Relaxed structures from a DFT study of N2O adsorbed on aminated monoclinic HfO2(001), with 3.8 bridging NH2 and 3.8 bridging OH per nm²

They can include metastable forms and reference structures, such as a clean host or a free molecule. Learned potentials proposed many of the starting structures, and made any amorphous part.

A slab (H24Hf32N10O65), relaxed in r2SCAN+rVV10 with the first 40 atoms held:
131
Lattice="10.179 0 0 0 10.3684 0 0 0 29" pbc="T T F"
H 4.284 1.05 5.001
H 9.373 1.047 5
H 4.287 6.232 5
H 9.374 6.232 5.001
H 3.098 2.048 5.49
H 8.188 2.046 5.488
H 3.101 7.231 5.486
H 8.187 7.23 5.488
N 3.767 1.36 5.815
N 8.857 1.359 5.814
N 3.769 6.543 5.813
N 8.856 6.543 5.814
O 4.429 3.962 6.258
O 9.518 3.962 6.258
O 4.428 9.146 6.258
O 9.518 9.146 6.258
H 0.518 0.019 6.366
H 5.608 0.019 6.365
H 0.519 5.203 6.365
H 5.607 5.203 6.369
O 1.145 0.739 6.639
O 6.234 0.739 6.64
O 1.146 5.925 6.638
O 6.234 5.923 6.642
Hf 2.993 4.974 7.156
Hf 8.082 4.974 7.157
Hf 2.992 10.159 7.157
Hf 8.082 10.158 7.157
Hf 5.071 2.413 7.383
Hf 10.161 2.412 7.382
Hf 5.071 7.597 7.383
Hf 10.16 7.596 7.383
O 1.775 3.385 7.637
O 6.864 3.384 7.637
O 1.775 8.568 7.637
O 6.864 8.569 7.637
O 3.574 1.24 8.471
O 8.664 1.239 8.471
O 3.574 6.424 8.47
O 8.663 6.423 8.471
O 4.038 3.898 8.774
O 9.128 3.897 8.774
O 4.037 9.082 8.776
O 9.129 9.081 8.774
O 0.783 1.689 9.328
O 5.872 1.69 9.327
O 0.782 6.874 9.328
O 5.872 6.874 9.328
Hf 2.464 2.776 9.657
Hf 7.553 2.775 9.656
Hf 2.462 7.961 9.658
Hf 7.554 7.96 9.656
Hf 4.697 0.223 10.11
Hf 9.79 0.222 10.111
Hf 4.696 5.408 10.11
Hf 9.787 5.407 10.109
O 1.319 4.298 10.369
O 6.407 4.299 10.368
O 1.322 9.484 10.373
O 6.41 9.484 10.366
O 3.127 1.333 11.048
O 8.219 1.333 11.046
O 3.126 6.518 11.047
O 8.217 6.517 11.046
O 3.623 3.839 11.329
O 8.711 3.84 11.33
O 3.625 9.025 11.338
O 8.716 9.023 11.329
O 0.341 0.868 12.018
O 5.431 0.87 12.01
O 0.341 6.054 12.012
O 5.427 6.055 12.014
Hf 2.057 4.949 12.268
Hf 7.143 4.949 12.266
Hf 2.061 10.136 12.278
Hf 7.145 10.131 12.265
Hf 4.286 2.398 12.72
Hf 9.372 2.4 12.719
Hf 4.286 7.588 12.725
Hf 9.381 7.587 12.719
O 0.886 3.47 13.032
O 5.979 3.469 13.034
O 0.9 8.648 13.034
O 5.987 8.643 13.027
O 2.711 1.281 13.617
O 7.792 1.276 13.611
O 2.708 6.464 13.613
O 7.803 6.46 13.608
O 3.184 3.941 13.897
O 8.272 3.938 13.899
O 3.195 9.134 13.921
O 8.28 9.124 13.894
O 4.961 1.814 14.741
O 10.036 1.824 14.751
O 4.966 6.992 14.751
O 10.053 7 14.754
Hf 1.668 2.76 14.981
Hf 6.765 2.753 14.982
Hf 1.681 7.945 14.988
Hf 6.774 7.929 14.977
Hf 8.841 0.208 15.222
Hf 3.749 5.394 15.225
Hf 8.842 5.392 15.223
Hf 3.749 0.228 15.261
O 5.61 4.443 15.694
O 0.523 4.455 15.697
O 0.523 9.637 15.681
O 5.621 9.617 15.677
H 6.256 10.344 15.926
H 1.146 5.174 15.987
H 6.234 5.162 15.985
H 1.145 10.366 15.965
O 2.261 1.215 16.127
O 7.391 1.206 16.139
O 2.318 6.41 16.14
O 7.401 6.394 16.135
N 8.092 8.985 16.54
N 2.977 3.816 16.552
N 8.072 3.809 16.554
N 2.979 9.007 16.579
H 8.775 8.293 16.827
H 3.648 3.132 16.878
H 8.741 3.12 16.876
H 3.627 8.296 16.9
H 2.452 4.118 17.364
H 7.557 4.121 17.369
H 2.441 9.301 17.386
H 7.589 9.252 17.377
O 4.706 1.185 17.692
N 5.456 0.543 18.345
N 6.156 10.3 18.974

A slab (H24Hf32N10O65), relaxed in r2SCAN+rVV10 with the first 40 atoms held:
131
Lattice="10.179 0 0 0 10.3684 0 0 0 29" pbc="T T F"
H 4.284 1.05 5.001
H 9.373 1.047 5
H 4.287 6.232 5
H 9.374 6.232 5.001
H 3.098 2.048 5.49
H 8.188 2.046 5.488
H 3.101 7.231 5.486
H 8.187 7.23 5.488
N 3.767 1.36 5.815
N 8.857 1.359 5.814
N 3.769 6.543 5.813
N 8.856 6.543 5.814
O 4.429 3.962 6.258
O 9.518 3.962 6.258
O 4.428 9.146 6.258
O 9.518 9.146 6.258
H 0.518 0.019 6.366
H 5.608 0.019 6.365
H 0.519 5.203 6.365
H 5.607 5.203 6.369
O 1.145 0.739 6.639
O 6.234 0.739 6.64
O 1.146 5.925 6.638
O 6.234 5.923 6.642
Hf 2.993 4.974 7.156
Hf 8.082 4.974 7.157
Hf 2.992 10.159 7.157
Hf 8.082 10.158 7.157
Hf 5.071 2.413 7.383
Hf 10.161 2.412 7.382
Hf 5.071 7.597 7.383
Hf 10.16 7.596 7.383
O 1.775 3.385 7.637
O 6.864 3.384 7.637
O 1.775 8.568 7.637
O 6.864 8.569 7.637
O 3.574 1.24 8.471
O 8.664 1.239 8.471
O 3.574 6.424 8.47
O 8.663 6.423 8.471
O 4.037 3.897 8.776
O 9.129 3.897 8.774
O 4.038 9.082 8.774
O 9.128 9.081 8.774
O 0.783 1.69 9.327
O 5.872 1.689 9.327
O 0.783 6.873 9.328
O 5.872 6.874 9.327
Hf 2.463 2.777 9.659
Hf 7.554 2.775 9.656
Hf 2.464 7.961 9.656
Hf 7.553 7.96 9.657
Hf 4.696 0.224 10.11
Hf 9.787 0.223 10.11
Hf 4.697 5.408 10.11
Hf 9.79 5.406 10.111
O 1.321 4.3 10.374
O 6.409 4.299 10.367
O 1.319 9.482 10.369
O 6.407 9.483 10.369
O 3.127 1.335 11.048
O 8.218 1.333 11.046
O 3.127 6.518 11.048
O 8.219 6.517 11.047
O 3.625 3.842 11.338
O 8.716 3.839 11.33
O 3.623 9.024 11.33
O 8.712 9.024 11.33
O 0.341 0.871 12.013
O 5.428 0.872 12.014
O 0.341 6.053 12.018
O 5.432 6.055 12.01
Hf 7.146 4.947 12.266
Hf 2.061 4.952 12.278
Hf 2.057 10.134 12.268
Hf 7.144 10.134 12.267
Hf 4.287 2.405 12.726
Hf 9.381 2.403 12.72
Hf 4.286 7.583 12.721
Hf 9.373 7.585 12.72
O 0.899 3.465 13.035
O 5.986 3.463 13.031
O 0.887 8.655 13.034
O 5.979 8.654 13.035
O 2.708 1.28 13.613
O 7.803 1.277 13.609
O 2.711 6.465 13.618
O 7.793 6.461 13.611
O 8.28 3.94 13.896
O 3.194 3.95 13.92
O 3.185 9.125 13.898
O 8.272 9.123 13.9
O 4.962 6.998 14.741
O 4.965 1.81 14.753
O 10.053 1.816 14.754
O 10.037 7.008 14.752
Hf 6.773 2.747 14.98
Hf 1.68 2.762 14.989
Hf 1.671 7.943 14.982
Hf 6.764 7.939 14.982
Hf 3.748 0.211 15.226
Hf 8.842 0.209 15.225
Hf 8.841 5.394 15.223
Hf 3.75 5.41 15.261
O 5.62 4.434 15.686
O 0.523 4.453 15.683
O 0.523 9.638 15.698
O 5.61 9.628 15.694
H 6.254 5.161 15.935
H 1.144 5.182 15.966
H 6.234 10.347 15.985
H 1.146 10.358 15.987
O 2.317 1.226 16.14
O 7.402 1.211 16.137
O 2.268 6.4 16.129
O 7.39 6.393 16.139
N 8.091 3.804 16.544
N 2.977 3.821 16.576
N 2.979 9.001 16.552
N 8.071 8.995 16.555
H 8.773 3.113 16.833
H 3.626 3.113 16.899
H 3.653 8.318 16.875
H 8.739 8.305 16.877
H 2.441 4.118 17.384
H 7.589 4.077 17.38
H 2.455 9.299 17.367
H 7.557 9.307 17.37
O 4.72 6.398 17.713
N 5.528 5.842 18.376
N 6.283 5.315 19.018

A slab (H24Hf32N10O65), relaxed in r2SCAN+rVV10 with the first 40 atoms held:
131
Lattice="10.179 0 0 0 10.3684 0 0 0 29" pbc="T T F"
H 4.284 1.05 5.001
H 9.373 1.047 5
H 4.287 6.232 5
H 9.374 6.232 5.001
H 3.098 2.048 5.49
H 8.188 2.046 5.488
H 3.101 7.231 5.486
H 8.187 7.23 5.488
N 3.767 1.36 5.815
N 8.857 1.359 5.814
N 3.769 6.543 5.813
N 8.856 6.543 5.814
O 4.429 3.962 6.258
O 9.518 3.962 6.258
O 4.428 9.146 6.258
O 9.518 9.146 6.258
H 0.518 0.019 6.366
H 5.608 0.019 6.365
H 0.519 5.203 6.365
H 5.607 5.203 6.369
O 1.145 0.739 6.639
O 6.234 0.739 6.64
O 1.146 5.925 6.638
O 6.234 5.923 6.642
Hf 2.993 4.974 7.156
Hf 8.082 4.974 7.157
Hf 2.992 10.159 7.157
Hf 8.082 10.158 7.157
Hf 5.071 2.413 7.383
Hf 10.161 2.412 7.382
Hf 5.071 7.597 7.383
Hf 10.16 7.596 7.383
O 1.775 3.385 7.637
O 6.864 3.384 7.637
O 1.775 8.568 7.637
O 6.864 8.569 7.637
O 3.574 1.24 8.471
O 8.664 1.239 8.471
O 3.574 6.424 8.47
O 8.663 6.423 8.471
O 4.039 3.897 8.773
O 9.128 3.897 8.774
O 4.039 9.082 8.774
O 9.127 9.081 8.777
O 0.782 1.69 9.327
O 5.872 1.689 9.329
O 0.782 6.874 9.327
O 5.871 6.875 9.328
Hf 2.464 2.775 9.655
Hf 7.554 2.776 9.657
Hf 2.464 7.96 9.655
Hf 7.552 7.962 9.659
Hf 4.701 0.221 10.112
Hf 9.787 0.224 10.11
Hf 4.697 5.407 10.109
Hf 9.786 5.408 10.11
O 1.318 4.299 10.367
O 6.409 4.3 10.368
O 1.321 9.485 10.365
O 6.412 9.484 10.375
O 3.13 1.332 11.046
O 8.216 1.333 11.05
O 3.128 6.517 11.045
O 8.216 6.519 11.048
O 3.622 3.84 11.328
O 8.713 3.839 11.33
O 3.627 9.023 11.33
O 8.715 9.026 11.339
O 0.341 0.87 12.012
O 5.431 0.868 12.018
O 0.337 6.054 12.012
O 5.43 6.054 12.012
Hf 2.054 4.951 12.264
Hf 7.147 4.95 12.268
Hf 2.054 10.13 12.266
Hf 7.152 10.136 12.28
Hf 4.283 2.399 12.716
Hf 9.375 2.399 12.722
Hf 4.293 7.588 12.72
Hf 9.375 7.587 12.725
O 0.888 3.472 13.034
O 5.975 3.47 13.031
O 0.901 8.637 13.021
O 5.99 8.65 13.037
O 2.701 1.276 13.609
O 7.801 1.281 13.621
O 2.715 6.46 13.607
O 7.796 6.464 13.614
O 3.184 3.94 13.896
O 8.272 3.941 13.898
O 3.19 9.123 13.897
O 8.286 9.136 13.925
O 4.943 1.823 14.748
O 10.05 1.82 14.747
O 10.057 6.987 14.748
O 4.964 7 14.753
Hf 1.679 2.757 14.976
Hf 6.753 2.759 14.979
Hf 1.683 7.928 14.974
Hf 6.77 7.946 14.991
Hf 3.748 0.209 15.223
Hf 3.753 5.394 15.223
Hf 8.838 5.393 15.226
Hf 8.836 0.232 15.27
O 0.519 4.44 15.705
O 5.611 4.455 15.697
O 0.529 9.612 15.654
O 5.604 9.634 15.687
H 1.148 10.331 15.946
H 1.143 5.159 15.991
H 6.235 5.173 15.987
H 6.225 10.364 15.97
O 2.305 1.217 16.137
O 7.341 1.216 16.128
O 2.316 6.397 16.137
O 7.408 6.408 16.142
N 2.981 3.812 16.554
N 8.064 3.812 16.551
N 2.982 8.997 16.553
N 8.06 9.006 16.577
H 3.647 3.121 16.878
H 8.723 3.11 16.864
H 3.653 8.307 16.869
H 8.721 8.311 16.901
H 2.472 4.13 17.37
H 7.54 4.107 17.367
H 2.457 9.285 17.37
H 7.535 9.311 17.388
N 9.912 1.157 17.741
N 0.585 1.462 18.411
O 1.462 1.782 19.122
